Calculated properties

compound  symmetry  system  functional  remark  result
gas-phase oxygen atom transfer reaction Pt(CH₃)₂(CO) + N₂O → PtO(CH₃)₂(CO) + N₂  -  -  ωB97X-D3(BJ)  -  Hirshfeld partial charge on the Pt atom of the first reactant 0.26 e; length of the reacting N–O bond in the second reactant 1.18 Å; Mayer bond order (MBO) of the reactive N–O bond in the second reactant 1.74; net atomic charge of the reacting N in reactant 2 by Hirshfeld partitioning 0.22 e
the reaction CH2CNCCH* → CHCN* + CH2C* on Co/Si-terminated CoSi2(110)  -  -  RPBE//rev-vdW-DF2  not checked against measurements  Δ_rE for separately adsorbed species 0.11 eV
(101̄3)[12̄10] symmetric tilt grain boundary in hcp Ru  -  uniaxial tension normal to the boundary at 0 K, in-plane lattice fixed, 44-site bicrystal, narrowest width 2.7 Å, boundary spacing 13 Å, 450 eV plane-wave cutoff, strain relative to the clean bicrystal's length  DFT-r2SCAN  -  d_Ru–Ru, most-stretched bond, at σ_max 3.06 Å; largest empty-sphere radius at the maximum stress, measured to nuclear centres 2.1 Å; maximum lateral displacement between neighbouring atoms at peak stress 0.1 Å
adsorbed Zr atom on the Si termination of C49 ZrSi₂(130)  -  without reconstruction, thermodynamically most stable termination  DFT-r2SCAN  this method missed its lab check on pure metals' adatoms; its lowest form is Si vacancy plus Si adatom plus Zr adatom; a lower path may exist; may depend on the cell's size; uses lower magnetic states in which it wasn't relaxed; this ideal face wouldn't be stable in equilibrium  E‡ for migration at right angles to [001], relative to the unreconstructed defect configuration 2.50 eV
In-Ga-O in the amorphous phase (In:Ga at. ratio 3:1)  -  In atom (bonded to 7 O; 3.89 Å from the defect) at interstitial H (charge -1; as H on metal; nearest metals Ga at 1.6 Å, Ga at 2.9 Å, In at 2.9 Å, In at 3.0 Å and Ga at 3.2 Å)  HSE06 on r²SCAN geometries  such values missed their lab check, which had only other elements; a learned potential made the glass; usually not the lowest form at this charge  ¹¹⁵In NMR quadrupolar coupling parameter C_Q -189 MHz
(010)-oriented NiSi (Pnma axes, b shortest) with 7.1 nitrogen atoms per square nanometer adsorbed on its previously bare surface  -  surface area of 1.13 nm² per cell  r²SCAN+rVV10  a rebuilt layer, which a real surface needn't reach; the starting surface has a lower form  mean net atomic charge (Bader) before modification, surface Ni that gains 1 added N neighbors -0.48 e; ⟨q_Bader⟩ after modification, surface Ni coordinated by 1 added N -0.29 e; initial mean bond distance to back-bonded Si neighbours, intact bonds, for surface Ni that takes up 1 added N 2.306 Å; mean bond distance from surface Ni carrying 1 added N to its back-bonded Si neighbors, intact bonds, after modification 2.343 Å
gaseous SbFCl2  -  name: dichlorofluoroantimony  binary-encounter-Bethe (BEB) theory on G0W0 levels//ωB97X-D3(BJ)  not checked against measurements  total EI cross section (12 eV) 0.103 Å²; total EI cross section (15 eV) 1.42 Å²; total EI cross section (20 eV) 4.15 Å²; total EI cross section (30 eV) 7.92 Å²; total EI cross section (50 eV) 11.0 Å²; total EI cross section (70 eV) 11.6 Å²
tetragonal GeO₂  -  Ge vacancy defect, total magnetic moment 1 μB for q = -3 and 0 μB for q = -4  DFT-HSE06  -  transition level ε(3−/4−) measured from the VBM 2.03 eV; transition level ε(3−/4−) measured down from the CBM 1.74 eV
SiO₂  -  primary Si recoil, α-quartz, 4-fold coordinated by O, 180-atom supercell at 0 K, recoil about 3° off a bond axis, pointing away from that neighbour, 66° from the nearest bond direction, 68° from c, impact parameter 1.4 Å to the Si atom 4.7 Å ahead  r²SCAN molecular dynamics  this method missed its lab check in oxides; may depend on what counts as a vacant site; a lower window of damage may have been missed  displacement threshold T_d for generating any Frenkel pair 41.0 eV
hydroxylated monoclinic HfO2(-111), with 2.3 terminal OH and 2.3 bridging OH per nm²  -  N atom (in C6H19N3OTa; bonded to 2 C and Ta, and to Hf of the surface) of the adsorbed product of the step O-Ta(NMe2)4* + H2O → O-Ta(NMe2)3(OH)* + HNMe2 (earlier: Ta(NMe2)5 binds at O-H and loses NMe2 as HNMe2), coverage 0.76 per nm²  HSE06 ΔSCF on r²SCAN+rVV10 geometries  not checked against measurements; the product may have lower forms  ΔBE(N 1s) referenced to N with 2 C neighbors and one Ta neighbor in gaseous Ta(NMe2)5, 5-atom average 0.41 eV
CuAu-ordered GaAlAs₂  -  substitutional Ce on the Al site, chemically ordered alloy  G0W0 from r²SCAN + r²SCAN relaxation energies  less sure for a partly filled d or f shell; a doubtful quasiparticle; not converged with the cell's size; not checked against measurements  transition level ε(+/0) measured from the VBM 0.46 eV
tetragonal SrTiO₃  I4/mcm  substitutional Cu on the Ti site, total magnetic moment 1 μB for q = +2 and 0 μB for q = +1  DD-r²SCAN + one-dimensional multiphonon theory with HSE06 coupling  a lower electronic state was found; depends on the cell's size; may include a distortion of the host itself; other routes probably dominate; such values missed their lab check badly, and real capture can be far faster  electron-capture cross section of the +2 charge state at 300 K, direct multiphonon process 9e-20 cm²
zinc blende ZnS  -  S vacancy defect, total magnetic moment 0 μB for q = 0 and 1 μB for q = -1  DFT-r2SCAN  such values missed their lab check  Franck–Condon relaxation energy in charge state 0 after a vertical transition from charge state -1 0.76 eV; HR factor, q = 0, starting at the q = -1 geometry 55; energy of the effective phonon mode at charge 0, 1D configuration coordinate for the 0/-1 transition 13 meV; energy of the effective phonon mode at charge -1, 1D configuration coordinate for the 0/-1 transition 15 meV; luminescence band width at 0 K for capture of a hole by the defect with charge -1 0.25 eV
amorphous In-Ga-Zn oxide (In:Ga:Zn = 10:1:1)  -  In atom (neighbours O at 2.06, 2.09, 2.13, 2.16 and 2.23 Å; nearest metal In at 3.20 Å; 2.72 Å from the defect) at interstitial H (charge +1; as a hydroxyl; nearest metals In at 2.7 Å, In at 2.7 Å, In at 2.7 Å, In at 3.2 Å and In at 3.2 Å)  LAK on r²SCAN geometries  such values missed their lab check, which had only other elements; a learned potential made the glass; the structure isn't a minimum in HSE06; the sign means little, as η is near 1  ¹¹⁵In NMR quadrupolar coupling parameter C_Q -189 MHz; EFG asymmetry parameter η 0.97
reaction CuI* + H* → Cu* + HI* on Al-terminated θ-CuAl2(001) precovered with 19.2 H per nm²  -  in-plane cell area 1.46 nm²  rev-vdW-DF2  this method missed its lab check on clean surfaces' barriers; the layer rearranges into a higher form than its reference, and a lower one may exist; the path's real top is probably higher; only an estimate, as no saddle converged; the clean surface's value is doubtful  ΔE_TS relative to the clean surface (gas-phase reference for both) -0.20 eV
zinc blende GaP  F4̄3m  defect pair of substitutional Cd on the Ga site and substitutional Mg on the Ga site, lowest-energy structure taken separately for each charge  DFT-HSE06  not checked against measurements  relaxation volume of the defect with charge 0 15.7 Å³; (dE_f/dε_∥)_min over orientations, (001) biaxial strain, tension positive, q = 0 -133 meV/%; largest (most positive or least negative) strain derivative of the formation energy among defect orientations, (001) biaxial tension, q = 0 -29 meV/%; strain sensitivity of the defect formation energy under [110] uniaxial tensile stress, signed minimum over orientations (q = 0) -91 meV/%; dE_f/dε for uniaxial stress ∥ [110] (ε > 0 in tension, q = 0, max. over orientations) 63 meV/%
In-Ga-O in the amorphous phase (In:Ga at. ratio 2:1)  -  O atom (bonded to 2 In and 1 Ga; 3.91 Å from the defect) at interstitial H (charge +1; as a hydroxyl; nearest metals Ga at 2.4 Å, Ga at 2.4 Å, Ga at 2.4 Å, In at 2.8 Å and In at 2.9 Å)  DFT-r2SCAN  not checked against measurements; a learned potential made the glass; without the cell's charged background, about 0.2 eV higher per unit of positive charge; with the core hole its sign may differ  initial-state O 1s core-level binding energy shift relative to the O average in the defect-free film -0.28 eV; initial-state O 1s core-level shift (CLS) from the same atom's binding energy in the pristine structure 0.28 eV
clean (110)-oriented InP surface  -  reaction H2O(g) → OH* + H* (dissociative adsorption; OH goes to the In atom and H to the P atom) at two bonded surface atoms (bare In and bare P), in-plane supercell area of 1.47 nm²  transition-state theory on HSE06-D3(BJ)//r²SCAN+rVV10  r2SCAN+rVV10 missed its lab check on barriers  log10 of the number of barrier crossings per second per free site from the gas at 1 Torr and 400 °C -2.5; log10 of the number of barrier crossings per second per free site from the gas at 1 Torr and 550 °C -1.6; log10 of the number of barrier crossings per second per free site from the gas at 1 Torr and 700 °C -0.9; log10 of the rate constant (s⁻¹) for reaction from the adsorbed state at 400 °C 1.4; log10 of the rate constant (s⁻¹) for reaction from the adsorbed state at 550 °C 3.4; log10 of the rate constant (s⁻¹) for reaction from the adsorbed state at 700 °C 4.9
In-Ga-O in the amorphous phase (In:Ga at. ratio 1:5)  -  O atom (bonded to 3 Ga; to 4 Ga without the defect; 2.21 Å from the defect) at an O vacancy holding one H (charge +1; as H on metal; the missing O was bonded to 3 Ga; nearest metals Ga at 1.9 Å, Ga at 2.2 Å, Ga at 2.5 Å, Ga at 3.4 Å and Ga at 3.4 Å)  DFT-r2SCAN  not checked against measurements; a learned potential made the glass; includes a lasting rearrangement of the glass; without the cell's charged background, about 0.2 eV higher per unit of positive charge; with the core hole its sign may differ  initial-state O 1s core-level binding energy shift relative to the O average in the defect-free film 0.86 eV; initial-state O 1s core-level shift (CLS) from the same atom's binding energy in the pristine structure 0.60 eV
gaseous Ge(OH)(dmap)  -  name: (1-dimethylamino-2-propoxo)(hydroxo)germanium  G0W0@ωB97X-D3(BJ)//ωB97X-D3(BJ)  -  binding energy of occupied level 7 counted down from the HOMO, degenerate levels counted once 12.9 eV; binding energy of occupied level 8 counted down from the HOMO, degenerate levels counted once 13.8 eV; binding energy of occupied level 9 counted down from the HOMO, degenerate levels counted once 14.3 eV; binding energy of occupied level 10 counted down from the HOMO, degenerate levels counted once 14.7 eV; binding energy of occupied level 11 counted down from the HOMO, degenerate levels counted once 14.8 eV; binding energy of occupied level 12 counted down from the HOMO, degenerate levels counted once 15.8 eV
wurtzite GaN  P6₃mc  substitutional Ca on the Ga site, charge 0, spin 1/2, about Cs symmetry, nucleus: N with 4 Ga at 1.93 to 1.96 Å, 2.89 Å from the atom with the most spin, mean of 2 alike  DFT-HSE06  -  ¹⁴N isotropic hyperfine coupling constant 3.99 MHz; ¹⁴N anisotropic hyperfine constant b (A∥ = a + 2b) 3.36 MHz; ¹⁴N nuclear quadrupole coupling constant 0.26 MHz; EFG asymmetry parameter η 0.41; spin density integrated over the atom's Voronoi cell 0.059 electrons; integrated s spin density inside the atomic PAW sphere 0.002 electrons
Si dangling bond (backed by three C) with added OH near the interface of Al2O3 on 4H-SiC(0001)  -  interface 1 (Al₂O₃ on the silicon face, (0001), of 4H-SiC), 0.9 Å into the 4H-SiC  DFT-HSE06  one site in one model; the passivant also bonds to other atoms; its depth differs with its charge  net spin moment of the cell at charge 0 0.00 μ_B
HfAl₂O₅ with an amorphous structure  -  one Kr atom, at one cell's bottleneck, in a ring of 4 Al, 2 Hf and 6 O atoms, centred 1.14 Å from the nearest atom of the undisturbed glass, closest contact Kr to O 2.47 Å, at the transition state  r²SCAN+rVV10  a learned potential made the glass; bonds of the glass change; one of the path's saddles is unconfirmed, so the barrier may be too low; a lower path may be missing  net Bader charge of the krypton atom 0.01 e; maximum displacement d_max of any glass atom 2.14 Å; strain energy E_strain of the host glass 4.42 eV; strain energy not recovered on removing the gas 0.72 eV
gaseous Mn(CO)4  -  name: tetracarbonylmanganese  CCSD(T)//ωB97X-D3(BJ)  a large triples correction; a ground state's spin is unsure  adiabatic ionization energy (AIE) 7.12 eV
gaseous InH3(NCMe)  -  name: (acetonitrile)trihydridoindium  binary-encounter-Bethe (BEB) theory on G0W0 levels//ωB97X-D3(BJ)  not checked against measurements  total EI cross section (70 eV) 12.2 Å²; total EI cross section (100 eV) 11.9 Å²; total EI cross section (200 eV) 9.63 Å²; total EI cross section (500 eV) 5.82 Å²; total EI cross section (1000 eV) 3.58 Å²
bulk AlAs (F-43m) in which 1.56% of the aluminum sites are occupied by magnesium (impurity density 3.4×10²⁰ cm⁻³)  -  periodic neutral impurities, r2SCAN lattice of the undoped host  DFT-r2SCAN  the same calculation in HSE06 missed its lab check  relative change in the optical effective mass due to spin-orbit coupling for the undoped host at the same hole density in the rigid-band approximation 24 %
amorphous Ta72Al18N10  -  melt-quenched, atoms at rest  r²SCAN + Kubo-Greenwood on PBEsol geometries  this method missed its lab check on glasses; a learned potential made the glass  residual electrical resistivity ρ_res 173 μΩ cm
amorphous multicomponent oxide with In, Ga and Zn cations in a mole ratio of 5:1:3  -  O atom (bonded to 3 In; 2.62 Å from the defect) at an O vacancy with one H 3.7 Å away (charge +1; as H on metal; the missing O was bonded to 3 In and 1 Zn; the metals nearest to the vacant site are Zn at 1.6 Å, In at 2.1 Å, In at 2.6 Å, Zn at 3.0 Å and In at 3.0 Å)  DFT-r2SCAN  such values missed their lab check; a learned potential made the glass  C_Q (e²qQ/h) of ¹⁷O 4.34 MHz; EFG asymmetry parameter η 0.80
SiHCl₃ adsorbed on the Rh (100) facet  -  -  rev-vdW-DF2  this method missed its lab check on binding energies; some starts fell apart, so it may be short-lived  harmonic free energy of adsorption at 10 Pa and 200 °C 0.57 eV; harmonic free energy of adsorption at 10 Pa and 300 °C 0.81 eV; harmonic free energy of adsorption at 10 Pa and 400 °C 1.04 eV
4H-SiC  P63mc  C on Si's site next to Ga on Si's site, 4H polytype, charge 0, spin 1/2, on the hexagonal site of Si and the quasi-cubic site of Si, about Cs symmetry, nucleus: Ga with 4 C at 1.97 to 2.20 Å, part of the defect, 2.2 Å from the atom with the most spin  DFT-HSE06  the isotropic part lacks core polarization  isotropic hf interaction constant a of ⁶⁹Ga -178 MHz; axial hyperfine coupling constant b of ⁶⁹Ga (with A∥ = a + 2b) 34.9 MHz
rutile SnO2  P42/mnm  Ni on Sn's site, charge -2, spin 1, about D2h symmetry, nucleus: Ni with 6 O at 2.08 to 2.09 Å, part of the defect and with the most spin  DFT-HSE06  -  spin density integrated over the atom's Voronoi cell 1.766 electrons; integrated s spin density inside the atomic PAW sphere 0.003 electrons; p-projected spin magnetization within the atom's PAW sphere 0.001 electrons; d contribution to the site's PAW-sphere spin magnetisation 1.749 electrons
loss of one H atom from adsorbed CH₃CH₂OH to the Mo(110) surface, leaving CH₃CH₂O* and H*, at a N(CH₃)₂ precoverage of 4.5 per nm²  -  in-plane cell area 1.12 nm²  harmonic transition-state theory on r²SCAN+rVV10//rev-vdW-DF2  the same calculation in rev-vdW-DF2 missed its lab check on clean surfaces' barriers; the layer rearranges into a higher form than its reference, and a lower one may exist; any barrier to entering the layer is left out  log10 of the reactive sticking coefficient at 300 °C, neglecting site blocking by the layer -1.5